DFT results

According to DFT-HSE06, Cu2ZnSnSeS3 (space group P1) has a lattice thermal conductivity along a at 300 K by the Boltzmann equation in HSE06 of 7.09 W/(m K), a lattice thermal conductivity along b at 300 K by the Boltzmann equation in HSE06 of 6.58 W/(m K), a lattice thermal conductivity along c at 300 K by the Boltzmann equation in HSE06 of 7.46 W/(m K), a free path beyond which half of the heat is carried at 300 K by the Boltzmann equation in HSE06 of 229.0 nm, a mean lattice thermal conductivity with one isotope of each element at 300 K by the Boltzmann equation in HSE06 of 7.16 W/(m K) and a share of the heat-carrying phonons' scattering that is by four-phonon collisions at 300 K by the Boltzmann equation in HSE06 of 15.3 %.